Computed values

compound; system; method; remark; ΔE_ads (negative means binding) [eV]; adsorption energy using one-half the total energy of free Cl2 as the zero [eV]
atomic Cl adsorbed on chlorinated monoclinic HfO2(-111), with 2.3 terminal Cl and 6.9 bridging Cl per nm²; surface coverage 0.76 /nm²; HSE06-D3//r2SCAN+rVV10; not checked against measurements; -0.51; 0.80